Simulation summary

Crystal & Space group & Theory & Result \\
\hline
LiMg$_4$GaO$_6$ & No. 12 & DFT-HSE06 & E$_f$ -2.6 eV per atom \\
Mn$_5$Br$_{12}$ & No. 1 & r2SCAN+U+rVV10 & theoretical density 4.39 g/cm3; total DOS at the Fermi energy 0.15 per eV per atom \\
Be$_3$B$_{11}$C$_2$ & No. 8 & DFT-r2SCAN & E$_f$ -0.1 eV per atom \\
AuTeBr$_7$ & No. 2 & DFT-HSE06 & computed band-gap energy 1.7 eV \\